Calculated properties

formula  symmetry  system  functional  remark  result  lab value
rhombohedral InYNa2I6  R3  Mn_Na (site 2 of 2), 1 out of 6  DFT-HSE06  -  a-axis lattice constant 8.089 Å; cell parameter along the c axis 21.85 Å; mean dopant–neighbour distance over the 6 closest atoms 3.055 Å; change in average atomic volume -2.195 %  -
orthorhombic ordered GaAs0.125Sb0.875  Amm2  As_Sb⁰ (site 1 of 4), supercell size: 32 atoms  DFT-PBEsol  -  calculated electronic gap between occupied and empty levels 0.000 eV  -
orthorhombic In7P6As  Imm2  Si_In (site 3 of 4), 1 out of 14  DFT-HSE06  -  calculated width of the largest electronic gap close to E_F 1.109 eV; calculated electronic gap between occupied and empty levels 0.000 eV  -
monoclinic Zn2Zr4S  C2/m  -  PET-OMAD-S (machine-learned potential)  -  atomic volume 18.9 A^3/atom  -
TiPtCuAl  F-43m  (110) surface, 10.8 Å film  mTASK  -  vacuum work function 3.91 eV  -
orthorhombic Cu2Pd10Re3Ti  Pmmm  -  SevenNet-l3i5 (machine-learned potential)  -  shear sound speed (polycrystalline) 2.019 km s⁻¹; Θ_D (elastic) 275.6 K  -
La2RhSn4  Amm2  (010) surface, 4.6 Å film  optB88-vdW  -  DOS within ~0.2 eV of E_F 0.594 states/eV per atom  -
orthorhombic AuHS  Aem2  -  rVV10  -  ΔH_f -0.17 eV per atom  -
tetragonal NiPtCoFe  I-4m2  (100) face, 3.7 Å thick film  DFT-PBEsol  doubtful  near-E_F spin polarization -61.47 %  -
cinnabar-type HgO  -  Tl_Hg, 1 out of 12  r2SCAN+rVV10  -  a-axis lattice constant 3.530 Å; cell parameter along the c axis 8.728 Å; mean dopant–neighbour distance over the 2 closest atoms 2.173 Å; change in average atomic volume -1.524 %  -
orthorhombic Pb3Sn4InCo4  Amm2  -  r2SCAN+rVV10  -  DOS within ~0.4 eV of E_F 0.650 states/eV per atom; excess enthalpy over a mechanical mixture of P4/mbm CoInSn and P4/mbm CoSnPb -0.107 meV per atom  -
α-OsP4  P2_1/c  Ru_Os, 1 out of 6  DFT-HSE06  -  calculated width of the largest electronic gap close to E_F 1.376 eV; calculated electronic gap between occupied and empty levels 1.376 eV  undoped OsP4 (r, CdP4 type, P21/c): band gap 0.4 eV (powder, 300 to 500 K, thermal gap, twice the resistivity activation energy, resistivity vs temperature)
rhombohedral Sb2STe2  R-3m  As_Sb, 1 out of 14  r2SCAN+rVV10  -  substitution energy 0.45 eV  -
rhombohedral Cu5Co3  R-3m  -  MEAM (force field)  -  B_0 180 GPa  -
gamma2-Mn5Al8  R3m  Pd substituting for Al (next to 9 Al and 3 Mn), 1 in 16  DFT-PBEsol  -  substitution energy -1.34 eV  -
cubic La3Sb  Pm-3m  N_i⁰, supercell size: 32 atoms  DFT-r2SCAN  -  maximum host-atom displacement 0.024 Å  -